Calculated properties

Sn$_3$In$_2$ZnAu$_4$ in P3m1 | DFT-r2SCAN | number of electrons in occupied 5p states per In atom 2.1 | indium 5p band centre (filled states only, Fermi level at zero) -3.76 eV | number of electrons in occupied 5s states per Sn atom 1.6 | tin 5s band centre (filled states only, Fermi level at zero) -7.11 eV | number of electrons in occupied 5p states per Sn atom 2.7 | tin 5p band centre (filled states only, Fermi level at zero) -3.43 eV
Sn$_3$MnBa$_4$O$_{12}$ in Im$\bar{3}$m | r²SCAN+U | number of electrons in occupied 5p states per Ba atom 5.9 | occupied Ba 5p band center relative to the valence band maximum -10.25 eV | number of electrons in occupied 3d states per Mn atom 4.8 | occupied Mn 3d band center relative to the valence band maximum -3.76 eV | number of electrons in occupied 5s states per Sn atom 0.6 | occupied Sn 5s band center relative to the valence band maximum -7.01 eV
Pt$_6$Ni$_2$Fe in P4$_2$/mnm | DFT-r2SCAN | number of electrons in occupied 3d states per Fe atom 6.4 | iron 3d band centre (filled states only, Fermi level at zero) -4.06 eV | number of electrons in occupied 3d states per Ni atom 8.7 | nickel 3d band centre (filled states only, Fermi level at zero) -2.08 eV | number of electrons in occupied 5d states per Pt atom 9.0 | platinum 5d band centre (filled states only, Fermi level at zero) -3.61 eV
gadolinium palladium germanide (GdPd2Ge2) in I4/mmm, no. 139 | DFT-r2SCAN | number of electrons in occupied 5d states per Gd atom 2.0 | gadolinium 5d band centre (filled states only, Fermi level at zero) -2.52 eV | number of electrons in occupied 4f states per Gd atom 7.0 | gadolinium 4f band centre (filled states only, Fermi level at zero) -5.69 eV | number of electrons in occupied 4d states per Pd atom 9.3 | palladium 4d band centre (filled states only, Fermi level at zero) -3.54 eV
Mg4Ag5In in P4/mmm | DFT-r2SCAN | number of electrons in occupied 4d states per Ag atom 9.9 | silver 4d band centre (filled states only, Fermi level at zero) -5.41 eV | number of electrons in occupied 5s states per In atom 1.4 | indium 5s band centre (filled states only, Fermi level at zero) -5.65 eV | number of electrons in occupied 5p states per In atom 2.6 | indium 5p band centre (filled states only, Fermi level at zero) -3.43 eV
NHXeSF$_{11}$As in P$\bar{1}$ | r²SCAN+rVV10 | number of electrons in occupied 2p states per F atom 5.4 | occupied F 2p band center relative to the valence band maximum -3.42 eV
Sn$_2$PtRhBa in P4/nmm | DFT-r2SCAN | number of electrons in occupied 5s states per Sn atom 1.5 | tin 5s band centre (filled states only, Fermi level at zero) -7.58 eV | number of electrons in occupied 5p states per Sn atom 2.8 | tin 5p band centre (filled states only, Fermi level at zero) -3.04 eV
AlIn$_8$Ca$_2$ in P4/mmm | DFT-r2SCAN | number of electrons in occupied 5s states per In atom 1.3 | indium 5s band centre (filled states only, Fermi level at zero) -5.02 eV | number of electrons in occupied 5p states per In atom 2.0 | indium 5p band centre (filled states only, Fermi level at zero) -2.92 eV | number of electrons in occupied 3p states per Al atom 2.1 | aluminum 3p band centre (filled states only, Fermi level at zero) -4.16 eV
K3NiO2 in P42/mnm | DFT-r2SCAN | number of electrons in occupied 3p states per K atom 5.9 | occupied K 3p band center relative to the valence band maximum -14.97 eV | number of electrons in occupied 3d states per Ni atom 8.5 | occupied Ni 3d band center relative to the valence band maximum -1.90 eV | number of electrons in occupied 2p states per O atom 5.2 | occupied O 2p band center relative to the valence band maximum -3.46 eV
Nb$_2$K$_4$Si$_8$O$_{23}$ in P$\bar{1}$ | DFT-r2SCAN | number of electrons in occupied 2p states per O atom 5.1 | occupied O 2p band center relative to the valence band maximum -2.55 eV
V$_2$AgF$_{12}$ in P$\bar{1}$ | r²SCAN+rVV10 | number of electrons in occupied 4d states per Ag atom 9.2 | occupied Ag 4d band center relative to the valence band maximum -1.97 eV | number of electrons in occupied 3d states per V atom 2.6 | occupied V 3d band center relative to the valence band maximum -4.76 eV | number of electrons in occupied 2p states per F atom 5.4 | occupied F 2p band center relative to the valence band maximum -3.14 eV
GaInZn$_3$O$_6$ in R3m | DFT-r2SCAN | number of electrons in occupied 4s states per Ga atom 0.5 | occupied Ga 4s band center relative to the valence band maximum -6.59 eV | number of electrons in occupied 4p states per Ga atom 0.7 | occupied Ga 4p band center relative to the valence band maximum -4.55 eV | number of electrons in occupied 2p states per O atom 5.2 | occupied O 2p band center relative to the valence band maximum -2.87 eV
SnFeSr$_2$O$_6$ in P4/mmm | r²SCAN+U | number of electrons in occupied 3d states per Fe atom 5.6 | iron 3d band centre (filled states only, Fermi level at zero) -6.16 eV | number of electrons in occupied 5s states per Sn atom 0.5 | tin 5s band centre (filled states only, Fermi level at zero) -7.64 eV | number of electrons in occupied 5p states per Sn atom 0.9 | tin 5p band centre (filled states only, Fermi level at zero) -4.82 eV
NbBiSe in C2/m | DFT-r2SCAN | number of electrons in occupied 4p states per Se atom 4.4 | selenium 4p band centre (filled states only, Fermi level at zero) -4.11 eV
FeNiLaCaO$_6$ in Pc | r²SCAN+U | number of electrons in occupied 5d states per La atom 1.2 | lanthanum 5d band centre (filled states only, Fermi level at zero) -3.34 eV | number of electrons in occupied 4f states per La atom 0.2 | lanthanum 4f band centre (filled states only, Fermi level at zero) -2.32 eV | number of electrons in occupied 3d states per Ni atom 8.1 | nickel 3d band centre (filled states only, Fermi level at zero) -3.57 eV
DyPr$_3$Tl$_4$S$_8$ in R$\bar{3}$m | r²SCAN+rVV10 | number of electrons in occupied 6s states per Tl atom 1.9 | occupied Tl 6s band center relative to the valence band maximum -4.50 eV | number of electrons in occupied 6p states per Tl atom 0.9 | number of electrons in occupied 5d states per Pr atom 1.8 | number of electrons in occupied 5d states per Dy atom 1.8 | number of electrons in occupied 3p states per S atom 4.7